First-principles data

With HSE06, we obtain for Ga4BAs5 (space group I-4m2) (+1% uniaxial strain along [100]) (remark: without LO-TO splitting) a highest zone-center phonon frequency of 585 cm⁻¹.
Calculations on LaPdZn2Si (space group I4mm) with MACE-MPA-0 (machine-learned potential) (remark: without LO-TO splitting) yield a highest zone-center phonon frequency of 283 cm⁻¹.
Calculations on Ti4Fe (space group I4/m) (+1.6% biaxial (001) strain at constant perpendicular cell length) with PBEsol (remark: without LO-TO splitting) yield a highest zone-center phonon frequency of 267 cm⁻¹.
With r2SCAN, we obtain for BeCaSnSiP4 (space group I-4) (remark: without LO-TO splitting) a highest zone-center phonon frequency of 473 cm⁻¹.
With SevenNet-0 (machine-learned potential), we obtain for NiAuSn (space group I4/mmm) (+1.5% uniaxial deformation along [100]) (remark: without LO-TO splitting) a highest zone-center phonon frequency of 182 cm⁻¹.
Calculations on CaInCl3 (space group Cmcm) (lattice fixed to that of CaInBr3) with r2SCAN (remark: without LO-TO splitting) yield a highest zone-center phonon frequency of 223 cm⁻¹.
Calculations on Cd2Zn3Te5 (space group I-4m2) (+3.6% shear strain between [100] and [001]) with MACE-MPA-0 (machine-learned potential) (remark: without LO-TO splitting) yield a highest zone-center phonon frequency of 178 cm⁻¹.
Calculations on CdCN2 (cadmium carbodiimide) (space group R-3m) (sheared by +2.4% between the [11-20] and [1-100] axes) with PET-OMAD-S (machine-learned potential) (remark: without LO-TO splitting) yield a highest zone-center phonon frequency of 2032 cm⁻¹.
Calculations on ordered Zr0.5Ti1.5N (space group Imma) (at 2 GPa) with PET-OMat-S (machine-learned potential) (remark: without LO-TO splitting) yield a highest zone-center phonon frequency of 613 cm⁻¹.
With PET-MAD-S 1.6 (machine-learned potential), we obtain for Cu3Ag (space group I4/mmm) (lattice fixed to that of Cu3In) (remark: without LO-TO splitting) a highest zone-center phonon frequency of 186 cm⁻¹.
Calculations on LiTiPdAl (space group F-43m) with PET-MAD-S 1.6+D3(BJ) (machine-learned potential) (remark: without LO-TO splitting) yield a highest zone-center phonon frequency of 435 cm⁻¹.
Calculations on NaAgGa2Te4 (space group I-4) (-2.25% (001) biaxial strain) with HSEsol (remark: without LO-TO splitting) yield a highest zone-center phonon frequency of 213 cm⁻¹.
With PET-OMat-S (machine-learned potential), we obtain for InGaAlAs3 (space group Pmm2) (remark: without LO-TO splitting) a highest zone-center phonon frequency of 347 cm⁻¹.
Calculations on PtSe2 (platinum(IV) selenide) (space group Fd-3m) with PBEsol (remark: without LO-TO splitting) yield a highest zone-center phonon frequency of 225 cm⁻¹.
With r2SCAN, we obtain for SnGe4Si (space group Imm2) (at 1.5 GPa) (remark: without LO-TO splitting) a highest zone-center phonon frequency of 385 cm⁻¹.
Calculations on YCoH6 (space group R-3m) with SevenNet-l3i5 (machine-learned potential) (remark: without LO-TO splitting) yield a highest zone-center phonon frequency of 2015 cm⁻¹.